With r2SCAN+rVV10, we obtain for MnPS4 in C2/m (at 600 K) (remark: metallic, and in good metals electrons carry most of the heat; the lattice part leaves out scattering by electrons, so may be too high) a single-grain lattice thermal conductivity κ_l (a axis, 100 nm grain) of 2.8 W/mK, an intragrain lattice thermal conductivity along b for a grain size of 100 nm of 9.1 W/mK and a lattice thermal conductivity along the c axis within a single 100 nm grain of 12 W/mK.